Q: What does MS0 give for FeNbV2 (space group No. 123) (remark: doubtful)?
A: The net magnetic moment μ is 0.12 μB per atom.

Task: estimate the LAK result for Ti2MoCr (space group Fm-3m) (remark: not the ground state).
Answer: net magnetic moment μ 0.87 μB per atom

Task: estimate the r²SCAN+rVV10 result for ordered FrMnBr0.5Cl2.5 (space group No. 38) (+2.4% uniaxial strain along [100]) (remark: not the ground state).
Answer: net magnetic moment μ 1.00 μB per atom

Q: What does optB86b-vdW give for MoS2Se2V (space group No. 156) (at 2 GPa)?
A: The net magnetic moment μ is 0.12 μB per atom.

Q: What does AM05+SOC give for 1T-vanadium diselenide (space group No. 164) (-2% uniaxial strain along [0001])?
A: The net magnetic moment μ is 0.22 μB per atom.

Q: What does r²SCAN give for SrCaMn4P4 (space group Cmmm) (remark: doubtful: it relaxed to a cell whose proportions differ from the given one's by over 8%)?
A: The net magnetic moment μ is 0.81 μB per atom.

Q: What does N12 give for CrNi10V (space group No. 12)?
A: The net magnetic moment μ is 0.15 μB per atom.

Q: What does HSE give for AgCuF6 (space group No. 149) (+3.6% shear strain between [11-20] and [1-100])?
A: The net magnetic moment μ is 0.00 μB per atom.

Task: estimate the GGA-PBEsol result for FeMn2Ni9 (space group No. 164).
Answer: net magnetic moment μ 1.20 μB per atom

Task: estimate the rVV10 result for copper diselenite (CuSe2O5) (space group No. 15) (remark: not the ground state).
Answer: net magnetic moment μ 0.12 μB per atom

Task: estimate the r²SCAN result for Au3RhV4 (space group No. 139) (on the lattice of Ta4RhAu3).
Answer: net magnetic moment μ 0.97 μB per atom

Task: estimate the HSE result for S5Se3Sn3V (space group No. 6).
Answer: net magnetic moment μ 0.08 μB per atom

Q: What does MVS give for CoFePt2 (space group No. 123)?
A: The net magnetic moment μ is 1.51 μB per atom.

Task: estimate the HSE result for FePdPt2 (space group No. 123) (+1.5% uniaxial strain along [110]).
Answer: net magnetic moment μ 1.28 μB per atom

Q: What does SOGGA give for Ag3Ti2 (space group No. 12)?
A: The net magnetic moment μ is 0.40 μB per atom.

Q: What does r²SCAN give for ordered PbMnS1.5Te0.5 (space group No. 6)?
A: The net magnetic moment μ is 0.00 μB per atom.

Task: estimate the r²SCAN-L result for ordered Hf0.5Zr0.5Mn2 (space group No. 216).
Answer: net magnetic moment μ 0.59 μB per atom

Task: estimate the HISS result for hexagonal GeMn3.
Answer: net magnetic moment μ 3.29 μB per atom
Experimentally, GeMn3 (D0_22, I4/mmm) has a saturation moment per atom of 0.23 μB (298 K, composition Mn3.4Ge).

Task: estimate the r²SCAN+D3(BJ) result for NaPVO4 (space group I-4).
Answer: net magnetic moment μ 0.43 μB per atom

Task: estimate the LDA result for C2Hf3MoN4Zr2 (space group No. 38).
Answer: net magnetic moment μ 0.03 μB per atom

Q: What does GGA-PBEsol give for Mn3Pb (space group No. 63)?
A: The net magnetic moment μ is 1.23 μB per atom.

Q: What does LDA+SOC give for CoMoPt2 (space group No. 123)?
A: The net magnetic moment μ is 0.52 μB per atom.

Q: What does r²SCAN give for As2CuMn2O8 (space group No. 2) (on the lattice of CuZn2As2O8)?
A: The net magnetic moment μ is 0.84 μB per atom.

Q: What does WC give for AgNi (space group No. 221)?
A: The net magnetic moment μ is 0.09 μB per atom.

Task: estimate the optB86b-vdW+SOC result for CoCuAl (space group P4/nmm).
Answer: net magnetic moment μ 0.42 μB per atom

Q: What does AM05 give for trimanganese silicide (Mn3Si) (space group No. 225) (-1.2% uniaxial strain along [001])?
A: The net magnetic moment μ is 0.29 μB per atom.

Task: estimate the PBEsol+SOC result for Ni4W (space group No. 139) (on the lattice of WRh4).
Answer: net magnetic moment μ 0.31 μB per atom

Q: What does LDA give for AsMnSr (space group No. 129) (remark: not the ground state)?
A: The net magnetic moment μ is 0.62 μB per atom.

Q: What does TM give for BiTe2Ti (space group No. 187)?
A: The net magnetic moment μ is 0.09 μB per atom.

Task: estimate the GGA-PBEsol result for CaF6Rh (space group No. 148).
Answer: net magnetic moment μ 0.12 μB per atom

Q: What does r²SCAN give for CuIr2Ru (space group No. 225) (remark: doubtful: two programs disagree under PBEsol)?
A: The net magnetic moment μ is 0.78 μB per atom.

Q: What does GGA-PBEsol give for YNi3Au2 (space group P6/mmm) (on the lattice of YNi3Cu2)?
A: The net magnetic moment μ is 0.00 μB per atom.